Calculated properties

At the LAK with a full core hole on r2SCAN geometries level, an O atom (neighbours Ga at 1.82 Å (which has 4 O), Ga at 1.88 Å (4 O), Ga at 2.04 Å (4 O); 2.3 Å from the defect) at an O vacancy (charge 0; the missing O was bonded to 3 Ga; nearest metals Ga at 1.5 Å, Ga at 1.6 Å, Ga at 2.2 Å, Ga at 3.5 Å and Ga at 3.9 Å) in amorphous indium-gallium oxide (1:5 In:Ga) (1 eV broadening, energy scale calibrated to ZnO's measured peak) (remark: not checked against measurements; a learned potential made the glass) shows an O K-edge XAS peak cross-section (1st of 4 peaks) of 1.02 Mb, a X-ray absorption cross-section σ at the 2nd of 4 O K-edge peaks of 0.97 Mb, an oxygen K-edge X-ray absorption cross section at peak 3 of 4 of 0.76 Mb and a maximum cross-section of the 4th of 4 peaks in the O K-edge absorption spectrum of 0.36 Mb. According to harmonic transition-state theory on RPBE//rev-vdW-DF2, PtF3* dissociation to PtF2* + F* at the (111) surface of platinum has a 200 °C forward rate constant, log10(k/s⁻¹) of 0.8, a 300 °C forward rate constant, log10(k/s⁻¹) of 2.9, a 400 °C forward rate constant, log10(k/s⁻¹) of 4.3 and a log10 of the reverse rate constant in s⁻¹ at 300 °C, per site at unit coverages of 6.2. According to HSE06+D3(BJ), a twofold-coordinated O with a dangling bond (bonded to two Hf) near the a-HfO2/monolayer-MoS2 interface (1.2 Å into the amorphous HfO2 from interface 1, total charge 0, reaction: O-H + H′2 → O-H′ + HH′) (remark: one path at one site in one model; not checked against measurements) has an initial state (IS) energy with the noninteracting neutral passivated defect and H2 gas molecule as the reference of -0.07 eV, an E(TS) w.r.t. isolated passivated site (q = 0) + gas-phase H2 of 1.19 eV and an E_final − [E(isolated neutral passivated site) + E(H2, gas)] of -0.07 eV. At the hybrid DFT (HSE06) level, an O vacancy with 2 N in place of 2 O beside it near the interface of SiO2 on the polar faces of GaN (0.7 Å into the amorphous SiO2 from interface 1, the Ga face, (0001), of GaN against SiO2) (remark: one site in one model; the defect moves or rebonds away from this site) shows a total spin moment in charge state 0 of 0.00 μ_B. At the PBEsol on HSE06 geometries level, substitutional Si on the Hf site complexed with substitutional Zr on the Hf site in baddeleyite-type hafnium dioxide (charge +1, spin 1/2, about C1 symmetry, nucleus: Zr with 7 O at 2.01 to 2.52 Å, part of the defect, 4.1 Å from the atom with the most spin) shows a quadrupolar coupling constant of ⁹¹Zr of -62.0 MHz and a local spin population from Voronoi analysis of 0.001 electrons. At the LAK on r2SCAN geometries level, cubic BN (F-43m) with Ge on 6.25% of the B sites (5.3×10²¹ cm⁻³) (periodic array of neutral dopants, at the undoped r2SCAN lattice, no spin-orbit coupling) (remark: not checked against measurements) shows a doped-to-undoped band velocity ratio at the Fermi surface, corrected for supercell band folding of 1.01, a spectral weight retained by the unfolded band at EF of 93 %, a site-projected band weight on Ge (Fermi surface) of 14 % and a wavefunction weight of the undoped band on the replaced atom at kF of 4.2 %. According to r2SCAN molecular dynamics, one impact of a neutral 25 eV Ar atom on monolayer of WS2 (incident along the normal, aimed at a point 0.1 Å from the highest W atom, on a line that passes 1.77 Å from S at the top and 1.80 Å from S at the top, slab at 0 K, depths below the host's highest atom, negative above it) (remark: one trajectory, not a mean) has a kinetic energy of the substrate at t = 1.2 fs of 0.00 eV, a kinetic energy of the substrate at t = 7.1 fs of 0.00 eV, a kinetic energy of the substrate at t = 13.1 fs of 0.01 eV, a kinetic energy of the substrate at t = 19.4 fs of 0.22 eV, a kinetic energy of the substrate at t = 27.1 fs of 2.21 eV and a kinetic energy of the substrate at t = 38.6 fs of 6.45 eV. According to r2SCAN+rVV10, the reaction NH3(g) → N(surface) + 3/2 H2(g) on rhodium (100) surface, bare before adsorption, with 7.0 × 10¹⁴ N atoms/cm² adsorbed (1.15 nm² cell) (remark: this method missed its lab check; its electronic state is in doubt; r2SCAN+rVV10's magnetism here may be an artefact) has an integral reaction energy at this coverage, averaged from zero coverage of 0.33 eV. At the DFT (r2SCAN) level, a Ga atom (bonded to 5 O; 3.46 Å from the defect) at an O vacancy with one H 2.4 Å away (charge -1; as H on metal; the missing O was bonded to 1 In, 1 Ga and 2 Zn; the metals nearest to the vacant site are In at 1.7 Å, In at 1.9 Å, Ga at 2.5 Å, In at 2.5 Å and In at 3.4 Å) in non-crystalline In–Ga–Zn oxide with [In]:[Ga]:[Zn] = 3:2:1 (remark: not checked against measurements; a learned potential made the glass; it may ionize in a larger cell; metals trap two of the electrons, and in HSE06 such forms are almost never as stable as charge +1; without the cell's charged background, about 0.2 eV higher per unit of positive charge; with the core hole its sign may differ) shows a Ga 1s binding energy shift without final-state effects, relative to the Ga average in the defect-free film of 0.22 eV and a change in the atom's initial-state Ga 1s binding energy on introducing the defect of 0.03 eV. According to r2SCAN ΔSCF, an In atom (neighbours O at 2.08, 2.10, 2.21, 2.22, 2.30 and 2.33 Å; nearest metal Zn at 2.97 Å; 2.53 Å from the defect) at an O vacancy (charge +2; the missing O was bonded to 3 In and 1 Zn; nearest metals In at 2.0 Å, Zn at 2.4 Å, In at 2.5 Å, In at 2.6 Å and Zn at 3.2 Å) in amorphous indium-zinc oxide (2:1 In:Zn) (remark: not checked against measurements; a learned potential made the glass; without the cell's charged background, about 0.2 eV higher per unit of positive charge) has an EB(In 3d) − ⟨EB(In 3d, defect-free film)⟩ of 0.24 eV. According to DD-PBE0 on HSE06 geometries, substitutional Mn on the Si site in zinc blende SiGe in F-43m (an ordered alloy, charge -1, spin 2, about Cs symmetry, nucleus: Mn with 4 Ge at 2.46 to 2.52 Å, part of the defect and with the most spin) (remark: not checked against measurements; may be spin-contaminated) has a ⁵⁵Mn quadrupole coupling constant CQ of 53.3 MHz. At the DFT (r2SCAN) level, polar orthorhombic (Pca21) HfO2 with Sn on 6.25% of the cation sites ((111) film at -2% biaxial strain, one quasi-random Hf30Sn2O64 cell, uniform polarization reversal with the polar and spacer layers swapping roles) (remark: not checked against measurements) shows a reaction energy of polarization switching, E_final − E_initial, without dopant rearrangement of 0.0 meV per formula unit and a Ps = ΔP/2 along the c axis of 55.2 μC/cm². According to DD-RSH-CAM, substitutional vanadium on the Al site in Al2SbAs in P-4m2 (an ordered alloy) (remark: this method missed its lab check on levels) has a ZPL (h⁺ capture at q = -1) of 0.79 eV, a reorganisation energy λ for hole capture by a centre of charge -1 of 0.24 eV, a mean phonon energy of the q → q + 1 hole-capture transition with q = -1 of 26 meV, a lower bound to the Huang-Rhys S factor for hole capture at a centre in charge state -1 of 9.0, a classical barrier for nonradiative hole capture in charge state -1 of 0.32 eV and a luminescence band maximum for radiative capture of a hole by the defect with charge -1 of 0.55 eV. According to DFT (r2SCAN), Hf at the Cu(111)/TaN(0001) coincidence interface with N-terminated WC-type TaN (one solute atom per 0.66 nm², matched at 4:3 surface cells, rotated by 30°, TaN strained by -0.6% and -0.6%) (remark: this method missed its lab check; an idealized interface, with no sites tried inside the TaN; may depend strongly on the coverage; the two sides sheared, so it depends on the coverage; the fracture surfaces are metastable) has a Rice-Wang ΔW_sep per solute, solute retained on the cleaved Cu surface (< 0 embrittling) of 2.96 eV and a segregation-induced change in ideal work of fracture per unit area, solute ending up on the Cu fracture surface of 0.71 J/m². According to DFT (r2SCAN), Be on Ga's site at the Sb core of the 90° Shockley partial in GaSb in F-43m (Burgers vector 1/6⟨112⟩, line along ⟨110⟩, glide plane (111), core structure: glide set, with the double-period reconstruction, one defect per 17.3 Å of line) (remark: this method missed its lab check in Si; includes the potential of a charged line, which depends on the cell) has a binding energy to the dislocation (positive = attractive) at a Fermi level 0.07 eV above the VBM of 0.31 eV and a binding energy to the dislocation (positive = attractive) at a Fermi level 0.35 eV above the VBM of 0.31 eV. At the DFT (r2SCAN) level, the Al-P pair (Al on Ru's site and P on Ru's site) in Ru in P63/mmc (96-site supercell, 4.61 Å apart, on lattice sites 4.69 Å apart, sharing 2 host neighbours) shows a nearest P–Ru separation of 2.59 Å and a displacement of P from the ideal lattice site of 0.08 Å.